Calculated properties

v2-sregTM gives Cu2HgSnSe2Te2 in Fmm2 (-0.5% uniaxial deformation along [010]) a mean density of states in a window of roughly ±0.2 eV centred on E_F of 0.086 states/eV per atom.
HSE06 gives ordered Mg0.5Cd0.5SiSb1.5As0.5 in P1 a ρ_calc of 4.628 g cm⁻³, a mean nearest-neighbour distance of 2.525 Å, an a-axis length of 6.209 Å, a lattice constant b of 6.284 Å, a lattice parameter c of 7.261 Å and an avg. distance from As to its 4 NNs of 2.521 Å.
PBEsol gives VNbN2 in Pmm2 a mean density of states in a window of roughly ±0.2 eV centred on E_F of 0.135 states/eV per atom, an arithmetic mean of the Voigt and Reuss shear moduli of 242.1 GPa, a modulus of elasticity (Hill average) of 586.6 GPa, a Drude plasma energy ħω_p averaged over directions of 1.681 eV, a (ρλ)_avg over directions of 50.40 10⁻¹⁶ Ω m² and a polycrystalline Poisson's ratio ν (Hill average) of 0.211.
PET-MAD-S 1.6 (machine-learned potential) gives BaSrCu in I4mm (remark: without LO-TO splitting) a highest-frequency Γ mode without LO–TO splitting of 111 cm^-1.
PBEsol predicts that ordered AlAs0.8Sb0.2 in R3m (remark: without LO-TO splitting) has a highest-frequency Γ mode without LO–TO splitting of 379 cm^-1.
PBEsol gives ZnCd2Se3 in P3m1 (-1% uniaxial deformation along [0001]) (remark: without LO-TO splitting) a highest-frequency Γ mode without LO–TO splitting of 231 cm^-1.
PBEsol gives Sn4PbS2Se3 in Imm2 (remark: doubtful: the cell and its end members may not have kept one structure) a ΔH_mix relative to Pb5S2Se3 (Immm) and Sn5S2Se3 (Immm) of 0.700 meV atom⁻¹.
mBJ predicts that CaZn4Se4Te in Imm2 has a calculated band gap E_g of 2.38 eV.
r2SCAN predicts that LuAgZn2 in R-3m (in the unit cell of LaAgZn2) has a resistivity–mean free path product in the basal plane of 8.945 10⁻¹⁶ Ω m² and a (ρλ)_c of 13.15 10⁻¹⁶ Ω m².
r2SCAN gives BaTiAs2 in P63/mmc ((0001) in-plane biaxial strain of +3.6%) a strain energy of 20.04 meV atom⁻¹ and an average in-plane normal stress (+ tensile, − compressive) of 3.348 GPa.
PET-MAD-S 1.6 (machine-learned potential) predicts that In4Al2N5P in P3m1 has a heat of formation of -0.42 eV/atom.
HSE06 gives GeIn2S2Te2 in R3m a calculated band gap E_g of 0.00 eV.
LDA predicts that RbO2Cl in Cmcm has a calculated minimum direct band gap of 2.804 eV.
PBEsol gives Ti2Pt2NiCuAl2 in P-4m2 (at a pressure of 2.5 GPa) a mean atomic volume of 13.8 Å3/atom.
DD-RSH-CAM gives FrCs2I3Br6 in C2/m (in the unit cell of FrCs2I3Cl6) a calculated band gap E_g of 3.75 eV.
PBEsol+SOC predicts that W3CrSi2C6 in P3m1 has a mean density of states in a window of roughly ±0.4 eV centred on E_F of 0.476 states/eV per atom, a highest spin moment of any atom of 1.906 μB and a magnitude of the largest atomic orbital magnetic moment of 0.025 μB.